First-principles data

compound  space group  theory  result
orthorhombic CaAuScTe$_3$  Cmcm  r2SCAN+rVV10  hole mass (along a) 0.16 m_e; hole mass (along c) 0.73 m_e; hole mass (along b) 3.3 m_e
tetragonal Zr$_2$Ni$_2$Rh  P4/mbm  r2SCAN  quadrupole coupling size (Ni) 31.6 MHz; highest NQR line (Ni) 16.1 MHz; field gradient Vzz (Rh) 7.71 ×10²¹ V/m²; field gradient's asymmetry (Rh) 0.00